Simulation summary

DFT-r2SCAN predicts that YLu3Sb2Se2 in Cm has a mean distance from the Se site to its 6 nearest neighbours of 2.901 Å.